At the r2SCAN level, tetragonal Cr3 N1 Sn1 (P$\bar{4}$m2) (remark: the magnetic order is undecided) shows a highest magnetic moment on any atom of 2.69 μB, a net magnetization of 0.00 T, an absolute DOS spin polarization at E$_F$ of 0.00 % and a lowest energy among non-FM spin configurations, referenced to FM of -129 meV per magnetic atom. According to r2SCAN, the (100) surface of orthorhombic dinickel germanide (Ni$_2$Ge) (Pnma) has a hydrogen adsorption energy calculated with the r²SCAN functional of -0.19 eV, a sulfur adsorption energy calculated with the r²SCAN functional of -1.16 eV and a hydrogen adsorption energy minus sulfur adsorption energy with the r2SCAN meta-GGA functional of 0.97 eV. At the r2SCAN+rVV10 level, orthorhombic As3 O6 Sb1 (P2$_1$2$_1$2$_1$) shows a rigidity modulus of 22 GPa and an E-modulus of 52 GPa. At the r2SCAN+rVV10, with faces that a learned potential relaxed and DFT didn't level, tetragonal Cu1 Li1 Mg1 Se4 Si1 (I$\bar{4}$) shows an energy of formation of a 5 nm nanocrystal based on surface slabs optimised with an ML potential instead of DFT of -0.759 eV atom⁻¹. According to r2SCAN, hcp Al (P63/mmc) has a rigidity modulus of 29 GPa and an E-modulus of 78 GPa. Measurements on Al (Fm-3m) find a shear modulus of 26.2 GPa (high purity, annealed) and a Young's modulus of 70 GPa (thin rod). At the r2SCAN level, spinel cadmium thioaluminate shows a density ρ of 3.58 g cm⁻³, an energy above the convex hull of competing phases of 23 meV atom⁻¹ and an E$_{coh}$ of 4.01 eV atom⁻¹. In experiments on it, the density is 3.65 g/cm³ (spinel, high-pressure phase, made at 4.5 GPa and 400 C, X-ray density). According to r2SCAN, tetragonal Al1 Co2 Nd2 (P4/mbm) has a bulk elastic modulus of 59 GPa. According to a hydrogen-like model (on r2SCAN's band mass), a substitutional Mg impurity at the Sc site in rhombohedral Ir1 S3 Sc1 (R$\bar{3}$) (remark: a hydrogen-like estimate) has an acceptor level above the VBM of 0.03 eV and a min(E$_T$ − E$_V$, E$_C$ − E$_T$) for the deepest defect level of 0.03 eV.